Task: estimate the DFT (r2SCAN) result for As1 P1 Sc2 (space group P6_3/mmc, no. 194).
Answer: mean Bader charge (Sc) 1.69 e, mean Bader charge (As) -1.61 e and mean Bader charge (P) -1.77 e

Task: estimate the r2SCAN+rVV10 result for Cs1 Mo1 Rb1 S2 Se1 (space group C2/m, no. 12).
Answer: mean Bader charge (Cs) 0.81 e, mean Bader charge (Rb) 0.82 e, mean Bader charge (Mo) 1.28 e, mean Bader charge (Se) -0.95 e and mean Bader charge (S) -0.98 e

Task: estimate the DFT (r2SCAN) result for Er2 Li3 Se6 Y1 (space group C2/m, no. 12).
Answer: mean Bader charge (Li) 0.91 e, mean Bader charge (Er) 1.90 e, mean Bader charge (Y) 1.96 e and mean Bader charge (Se) -1.41 e

Task: estimate the DFT (r2SCAN) result for Nb3 Ti3 Zr1 (space group P2_1/m, no. 11).
Answer: mean Bader charge (Zr) 0.74 e, mean Bader charge (Ti) 0.68 e and mean Bader charge (Nb) -0.93 e

Task: estimate the DFT (r2SCAN) result for La4 Mg1 Sn12 (space group Im-3m, no. 229).
Answer: mean Bader charge (La) 1.40 e, mean Bader charge (Mg) 1.53 e and mean Bader charge (Sn) -0.59 e

Task: estimate the DFT (r2SCAN) result for Al4 La2 Pt3 Ru1 (space group P-4m2, no. 115).
Answer: mean Bader charge (La) 1.62 e, mean Bader charge (Ru) -1.71 e, mean Bader charge (Pt) -2.89 e and mean Bader charge (Al) 1.79 e

Task: estimate the DFT (r2SCAN) result for Ag2 Pd1 Sc1 (space group Pmmn, no. 59).
Answer: mean Bader charge (Sc) 1.62 e, mean Bader charge (Pd) -0.86 e and mean Bader charge (Ag) -0.38 e

Q: What does DFT (r2SCAN) give for Ba2 In3 Pd4 Zn1 (space group P-4m2, no. 115)?
A: The mean Bader charge (Ba) is 1.29 e, the mean Bader charge (Pd) is -0.87 e, the mean Bader charge (Zn) is 0.13 e and the mean Bader charge (In) is 0.26 e.